Simulation summary

When a Mn-for-Ti substitution (Mn_Ti) in anatase TiO₂ (I4₁/amd) (total magnetization (μB): 3 for q = 0, 4 for q = -1) is calculated with HISS (remark: the host also self-traps holes; such values missed their lab check), the emission FWHM at 0 K for hole capture in charge state -1 is 0.63 eV. We ran HSE06 hybrid DFT on a Li–Al defect pair (Li_Ga–Al_Ga) in wurtzite GaN (P6₃mc) (total magnetization (μB): 1 for q = -1, 0 for q = -2) (remark: such values missed their lab check) and found that its 0 K emission peak width (FWHM) for capture of a CBM electron by the -1 charge state is 0.47 eV. When Ga on Al's site next to a vacancy of O in alpha-Al2O3 (R-3c) (net spin 1 μB at charge +1 and 0 μB at charge 0) is calculated with DD-r²SCAN (remark: one charge is never the lowest (negative U); such values missed their lab check), the 0 K emission peak width (FWHM) for capture of a CBM electron by the +1 charge state is 0.66 eV and the emission FWHM at 0 K for hole capture in charge state 0 is 0.66 eV. When a Si–Bi defect pair (Siᵢ–Bi_Si) in diamond cubic Si (Fd-3m) (net spin moment: 1 μB for charge +2, 0 μB for charge +1, metastable defect configuration for charge +1) is calculated with DD-r²SCAN (remark: one charge is never the lowest (negative U); it has rearranged away from the named sites; the pair isn't bound at some charges; such values missed their lab check), the 0 K emission peak width (FWHM) for capture of a CBM electron by the +2 charge state is 0.11 eV.